Calculated properties

gas-phase insertion Ti(N(CH3)2)2Cl2 + SiH2 → Ti(N(CH3)2)2(SiH2Cl)Cl; ωB97X-D3(BJ); Ti···Cl separation in the product after cleavage of this bond: 3.67 Å; Ti-Cl Mayer BO (cleaved bond, product): 0.05; new Ti–Si bond length in the product: 2.52 Å; Mayer bond order (MBO) of the newly formed Ti–Si bond in the product: 0.89; new Si–Cl bond length in the product: 2.10 Å; Mayer bond order (MBO) of the newly formed Si–Cl bond in the product: 1.01
a shorted capacitor of polar (Pca21) Hf0.5Zr0.5O2 (001) on Ti-ended TiN(111) and under W(110), 8 cation planes thick, ordered alloy, rock-salt TiN and bcc W strained to fit the film, abrupt single-domain model, polarization counted from cubic fluorite; PBEsol on r2SCAN+rVV10 geometries (remark: not checked against measurements); Φ_Bn(P↑) − Φ_Bn(P↓), averaged over both interfaces: 0.51 eV; energy difference between polarization states (up minus down): -0.68 J/m^2
(N2)_i in low-density a-InGaZnO4 (ρ = 5.53 g cm⁻³), site: beside a void, form at q = 0: N2 molecule, metal bonds: none on either N, E_C − E_F = 0 eV, reference: N2(g); DD-PBE0 (remark: a learned potential made the glass; not checked against measurements; without dispersion; one site in one model); charged-state formation energy (q = 0): 0.11 eV
hexagonal Ru (P6_3/mmc), cleavage along the (0001) plane, bulk interplanar distance at the cut d = 2.13 Å; PBEsol on rescaled r2SCAN geometries (remark: not checked against measurements); Griffith work of fracture after relaxation in a 1×1 in-plane cell (both fracture surfaces together): 6.09 J/m^2; sum of the unrelaxed surface energies of the two cleavage faces (γ_1 + γ_2): 6.25 J/m^2; ideal cleavage strength (rigid separation, estimated at the opening where the r2SCAN stress peaks): 42.3 GPa
gaseous NbCl4(NHMe), name: tetrachloro(methylamido)niobium; binary-encounter-Bethe (BEB) theory on Hartree-Fock orbitals with an ωB97M-V threshold (remark: not checked against measurements; Hartree-Fock's electronic state may differ from DFT's); total electron-impact ionization cross section Q_ion(100 eV): 19.9 Å²; total electron-impact ionization cross section Q_ion(200 eV): 15.7 Å²; total electron-impact ionization cross section Q_ion(500 eV): 9.17 Å²; total electron-impact ionization cross section Q_ion(1000 eV): 5.54 Å²
β-Si3N4, B-on-Si substitution, charge 0, spin 1/2, about Cs symmetry, nucleus: N with 3 Si at 1.74 to 1.75 Å, 2.81 Å from the atom with the most spin, mean of 2 alike; HSE06; ¹⁴N principal hyperfine coupling constant (smallest in magnitude): 0.91 MHz; ¹⁴N HFC principal value A_ii (second largest in magnitude): 0.91 MHz; A(¹⁴N) principal value (largest in magnitude): 15.5 MHz; core-polarization contribution to the ¹⁴N isotropic hyperfine coupling constant: -4.71 MHz
the gas-phase reaction SeH(hmds) → Se + SiMe3(NHSiMe3), hmds: bis(trimethylsilyl)amido; transition-state theory on PBE0-D3(BJ) (remark: not checked against measurements; the products need a change of spin); common logarithm of the unimolecular rate coefficient in the high-pressure limit (s⁻¹), 200 °C: -2.3; common logarithm of the unimolecular rate coefficient in the high-pressure limit (s⁻¹), 300 °C: 0.4; common logarithm of the unimolecular rate coefficient in the high-pressure limit (s⁻¹), 400 °C: 2.2
the gas-phase protolysis Ni(tmeda)Cl2 + N2H4 → Ni(NH2NH)(tmeda)Cl + HCl, tmeda: tetramethylethylenediamine; collision-limit rate theory on PW6B95-D3(BJ)//ωB97X-D3(BJ) (remark: the same calculation in ωB97M-V missed its lab check on rates; no saddle was found, and the real rate may be far lower; a ground state's spin is unsure); base-10 logarithm of an upper limit to the limiting high-pressure rate constant k_∞ in cm³ molecule⁻¹ s⁻¹ at 100 °C: -29.6; base-10 logarithm of an upper limit to the limiting high-pressure rate constant k_∞ in cm³ molecule⁻¹ s⁻¹ at 200 °C: -25.5; base-10 logarithm of an upper limit to the limiting high-pressure rate constant k_∞ in cm³ molecule⁻¹ s⁻¹ at 300 °C: -22.8; base-10 logarithm of an upper limit to the limiting high-pressure rate constant k_∞ in cm³ molecule⁻¹ s⁻¹ at 400 °C: -20.8
cubic RuAl (Pm-3m), free-standing wire, 0.58 nm across and running along [100],, Al3Ru3 per period, 6 atoms in total; RPBE on rescaled r2SCAN geometries (remark: this method missed its lab check on elements' work functions); work function Φ: 4.03 eV
tetragonal Ti2CN (I4_1/amd), Co-on-N substitution, alloy with an ordered atomic arrangement; RPBE on r2SCAN geometries (remark: not checked against measurements); E_sol(Co) vs. bulk Co and N2: 5.46 eV
amorphous gallium zinc oxide with an atomic Ga:Zn ratio of 2:1, O atom (bonded to 3 Ga at 1.86 to 1.92 Å), non-defective cell, melt-quench realization 2; HSE06 on r2SCAN geometries (remark: such values missed their lab check; a learned potential made the glass); ¹⁷O quadrupolar coupling constant C_Q: 5.38 MHz
fragmentation of a free AsI molecule into As⁺ + I⁻ by inelastic electron scattering; CCSD(T)//ωB97X-D3(BJ) (remark: not checked against measurements; an atom's spin-orbit lowering may be too small); thermochemical threshold E_th(0 K): 8.77 eV
a-SiO2 with an OH site density of 4.1 sites/nm², reaction O-H* + MoOF4 → O-MoOF3* + HF at a full inhibitor layer of (dimethylamino)trimethylsilane (bound by SiMe3(NMe2) + H* → SiC3H9* + C2H7N; 2.8 per nm²), surface cell area 1.45 nm², p = 10 Pa; transition-state theory on optB88-vdW//r2SCAN+rVV10 (remark: not checked against measurements; an unconfirmed saddle; one patch of a glass that a learned potential made; the slab has a lower form; with estimated vibrations); log10 of the first-order rate constant for reaction of the adsorbed species, in s⁻¹, at 400 °C: 0.3
H3O⁺-assisted cleavage of the Si–O bond by HF in water for the Si(OSiH3)2(OH)-OH cluster model of SiO2, 3 more waters included explicitly, 1 mol dm⁻³ etchant with its components already associated, proceeds associatively; ωB97M-V/SMD//B3LYP-D4 (remark: this method missed its lab check); Gibbs free energy of the fifth transition state (Si–O bond cleavage) relative to the separated reactants at 25 °C: 29.1 kJ/mol; Gibbs free energy of the product complex relative to the separated reactants at 25 °C: -0.7 kJ/mol
lone vanadium atom on a free-standing one-layer 1T-HfSe2 membrane with two Se vacancies, one in each face and as near each other as possible; RPBE on r2SCAN+rVV10 geometries (remark: not checked against measurements; the top is a crossing of two electronic states; the empty opening is metastable; assumes that the spin changes freely); cross-layer diffusion barrier starting at the landing site: 0.92 eV; barrier to cross the sheet from its most stable binding site: 1.04 eV
HF/W(110), clean surface, molecularly adsorbed at 0.88 per nm²; vdW-DF2 (remark: the same calculation in r2SCAN+rVV10 missed its lab check; at best metastable, as a reacted form is lower in r2SCAN+rVV10); adsorption energy E_ads (negative = exothermic): -0.20 eV